Calculated properties

RPBE gives a regular C-O bond near the interface of SiO2 on 4H-SiC(1-100) (0.4 Å into the amorphous SiO2 from interface 1, total charge 0, reaction: C-O + H2O → C-OH + H-O) (remark: one path at one site in one model; may include a change elsewhere in the stack; the reactants have a lower arrangement; not checked against measurements) a forward barrier of 1.71 eV. HSE06 predicts that a Si dangling bond (backed by two Si and one Ge) near the interface of SiO2 on Si0.5Ge0.5(001) strained to Si (0.8 Å into the Si0.5Ge0.5 from interface 2, total charge +1, reaction: Si-H + H in a bond of the channel → bare Si + H2) (remark: one path at one site in one model; the H2 is bound to the site; the reactants have a lower arrangement; this method missed its lab check) has a forward barrier of 0.81 eV and a reaction energy (final less initial state) of 0.46 eV. r2SCAN+rVV10 gives an As dangling bond (backed by two Ga and one As) near the interface of Al2O3 on As-terminated GaAs(001) (1.2 Å into the GaAs from interface 1, the upper As-terminated (001) face of GaAs against Al2O3, total charge 0, reaction: As• + HF → As-F + H) (remark: one path at one site in one model; the released atom ends up bonded, not free; an end point may not be fully relaxed; more than one step, with one saddle converged; the path dips below its start; not checked against measurements) a forward barrier of 1.99 eV. LC-ωPBE predicts that near-interface V_O, SiO2 on the polar faces of GaN (1.1 Å into the amorphous SiO2 from interface 2, the N face, (000-1), of GaN against SiO2, total charge 0, reaction: Si-Si + a free H atom → Si• + H-Si, or a bridge of H) (remark: one path at one site in one model; not checked against measurements) has a forward barrier of 1.00 eV, a reverse barrier of 2.02 eV and a reaction energy (final less initial state) of -1.02 eV. RPBE predicts that an unbroken Si-O bond near the SiO2-on-Si(001) interface (0.7 Å into the amorphous SiO2 from interface 1, total charge 0, reaction: among the atoms of Si-O + HF, a step that breaks F-H and forms Si-F and O-H) (remark: one path at one site in one model; a more direct path may be much lower; the reactants have a lower arrangement; not checked against measurements) has a forward barrier of 0.86 eV. RPBE gives O vacancy in the vicinity of the a-SiO2/a-La2O3 interface (1.2 Å into the amorphous SiO2 from interface 1, total charge 0, reaction: Si-Si + HF → Si-F + H-Si) (remark: one path at one site in one model; may include a change elsewhere in the stack; not checked against measurements) a forward barrier of 1.43 eV. HISS gives a regular O site near the GeO2/Ge(001) interface (0.6 Å into the amorphous GeO2 from interface 1, total charge +1, reaction: H in a bond of the channel → H on the interface's O) (remark: one path at one site in one model; an end point may not be fully relaxed; more than one step, with one saddle converged; the path dips below its start; the reactants have a lower arrangement; not checked against measurements) a forward barrier of 0.94 eV. r2SCAN+rVV10 gives an O-Hf2 dangling bond near the amorphous-HfO2/monolayer-MoS2 heterointerface (1.5 Å into the amorphous HfO2 from interface 2, total charge 0, reaction: O-H + H′2 → O-H′ + HH′) (remark: one path at one site in one model; may include a change elsewhere in the stack; not checked against measurements) a forward barrier of 1.91 eV, a reverse barrier of 1.61 eV and a reaction energy (final less initial state) of 0.30 eV. RPBE predicts that a Si dangling bond (backed by three N) near the interface of Si3N4 on the polar faces of Al0.25Ga0.75N (1.0 Å into the amorphous Si3N4 from interface 2, the N face, (000-1), of Al0.25Ga0.75N against Si3N4, total charge 0, reaction: Si-H + HCl → Si-Cl + H2) (remark: one path at one site in one model; not checked against measurements) has a forward barrier of 0.48 eV, a reverse barrier of 0.65 eV and a reaction energy (final less initial state) of -0.18 eV. HSE06 predicts that a threefold-coordinated N with a dangling bond (bonded to three Ga) near the Al2O3/Al0.25Ga0.75N(0001) interface (1.0 Å into the Al0.25Ga0.75N from interface 2, the N face, (000-1), of Al0.25Ga0.75N against Al2O3, total charge 0, reaction: N-H → bare N + H on a nearby anion) (remark: one path at one site in one model; not checked against measurements) has a forward barrier of 1.76 eV, a reverse barrier of 0.11 eV and a reaction energy (final less initial state) of 1.65 eV. r2SCAN gives V_O defect in the interface region of HfSiO4 on Si(001) (2.7 Å into the amorphous HfSiO4 from interface 1, the upper (001) face of Si against HfSiO4, total charge 0, reaction: the O vacancy + H2 → 2 H on its cations) (remark: one path at one site in one model; not checked against measurements) a forward barrier of 0.63 eV.